P in place of one N atom in the top plane of the N-terminated ε-TaN(10-11) surface
functional: r2SCAN+rVV10 on rescaled rev-vdW-DF2 geometries
remark: the same calculation in rev-vdW-DF2 missed its lab check on pure metals
substitution energy (P taken from gaseous PH3 minus 3/2 H2, N returned to gaseous NH3 minus 3/2 H2): -0.09 eV
segregation energy relative to the equivalent site 4.8 Å below the surface (negative if this site is favored): -3.36 eV

Al(111) with one top-layer Al atom replaced by Ti
functional: rev-vdW-DF2
remark: this method missed its lab check on pure metals
reaction energy ΔE for host + Ti(s) → Ti-substituted host + Al(s): -0.63 eV
segregation energy relative to the equivalent site 4.7 Å below the surface (negative if this site is favored): 0.62 eV

Ge_Si in δ-Ni2Si(100) (Ni termination, depth 0.6 Å), b < a < c setting
functional: RPBE on rescaled rev-vdW-DF2 geometries
remark: the same calculation in rev-vdW-DF2 missed its lab check on pure metals; the clean slab may be magnetic
reaction energy ΔE for host + Ge(s) → Ge-substituted host + Si(s): 0.25 eV

substitutional Al on the Ta site in amorphous Ta2N, mean of the per-site values
functional: r²SCAN
remark: not checked against measurements; a learned potential made the glass
E_sub (vs. bulk Al and bulk Ta): 0.54 eV